Li2 Ra1 Se4 Sn1 (100) surface (I-42m), 10.7 Å slab | HSE06 | theoretical lowest direct band-gap energy E_dir: 2.903 eV
MoPd7 (I4/mmm), (100) surface, 5.8 Å film | r2SCAN | surface energy γ: 1.95 J m-2
Hf4Ta3MoNb4 (I4mm) | PBEsol | near-Fermi-level density of states (DOS, window half-width ≈ 0.4 eV): 1.352 states/eV per atom | mixing energy relative to HfTaNb and HfMoNb in the P4/nmm structure: 8.147 meV atom⁻¹
F4 Fr2 Zn1 (I4/mmm), Cl dopant on a F site (next to 1 Zn), 1/20 substitution | r²SCAN+D3(BJ) (remark: doubtful: it includes the strain energy of another functional's geometry) | ΔE_sub: 2.13 eV
In2 Pt1 Sc1 (C2/m) | r2SCAN | near-Fermi-level density of states (DOS, window half-width ≈ 0.4 eV): 0.506 states/eV per atom
Ag6 Mg1 Y1 (C2/m) | PBEsol | near-Fermi-level density of states (DOS, window half-width ≈ 0.4 eV): 0.387 states/eV per atom
As2 O8 Sc1 Y1 (I-4m2), neutral Y-on-Sc antisite defect, 48-atom simulation cell, with respect to the elemental phases | MACE-MPA-0+D3(BJ) (machine-learned potential) | formation energy E_f: -0.97 eV
Ga1 Hf6 P2 (10-10) surface (P-62m), 18.5 Å slab | PBEsol | electron work function: 3.79 eV
Ni6 Se1 Sn1 Te1 (100) surface (I4mm), 5.6 Å slab | HSE06 (remark: doubtful: the cells may differ in a second way, such as a distortion that only some of them made, so their differences needn't come from the stated change) | near-Fermi-level density of states (DOS, window half-width ≈ 0.2 eV): 0.307 states/eV per atom
Gd2 O3, slab model of the (0001) surface, thickness of about 12 Å, with substitution of the outermost O by S | LDA (VWN) | largest local magnetic moment (spin contribution): 6.875 μB
Cu2Al (P-3m1), (10-10) surface, 10.7 Å film | HSE06 | near-Fermi-level density of states (DOS, window half-width ≈ 0.2 eV): 0.270 states/eV per atom
O7 V2 Y2 (C2/m), S dopant on an O site (site 3 of 3), 1/21 substitution | r²SCAN0 (remark: doubtful) | theoretical widest gap in the density of states around EF: 2.338 eV
Cr1 Cu2 S4, Au dopant on a Cu site in a sheet, 1/8 substitution | r²SCAN+rVV10 | conduction band minimum below the vacuum level: 5.13 eV
Hf2In (P21/m) | HSEsol | near-Fermi-level density of states (DOS, window half-width ≈ 0.4 eV): 0.545 states/eV per atom
Si1 Sr1 Zn1 (11-20) surface (P63/mmc), 8.5 Å slab | HSE06 | theoretical band-gap energy: 0.82 eV
Al1 F6 In2 (010) surface (C2/m), 3.6 Å slab | PBEsol | surface energy γ: 0.25 J m-2
Hg2AsCl2 (C2/m), neutral As vacancy (site 2 of 2), 40-atom cell | PBEsol (remark: doubtful) | total spin moment per cell: 0.334 μB | largest local magnetic moment (spin contribution): 0.028 μB
W6Ag (R-3) | HISS | near-Fermi-level density of states (DOS, window half-width ≈ 0.2 eV): 0.318 states/eV per atom
beta-Cr2N (P-31m) | PBEsol | unit-cell edge length a: 4.720 Å | cell length c: 4.356 Å [measured: a = 4.818, c = 4.49 Å (hexagonal)]
Ag2 Ba4 O1 (P21/m) | r2SCAN | near-Fermi-level density of states (DOS, window half-width ≈ 0.4 eV): 0.700 states/eV per atom
Cu1 Se1 Y2 (P21/m) | AM05 | near-Fermi-level density of states (DOS, window half-width ≈ 0.4 eV): 0.674 states/eV per atom
Na2CdCl4 (Cmmm) | LDA | theoretical band-gap energy: 3.80 eV
ordered FeGa0.5Al0.5 (Fm-3m), neutral Ga vacancy, 32-atom supercell | HLE17 (remark: doubtful) | total spin moment per cell: 33.81 μB
Ag4 Al3 Cu1 (P2/m), neutral Ag vacancy (next to 4 Ag, 4 Al and 4 Cu), 32-atom simulation cell, with respect to the elemental phases | r²SCAN+D3(BJ)+SOC (remark: doubtful: it includes the strain energy of another functional's geometry) | formation energy E_f: 1.04 eV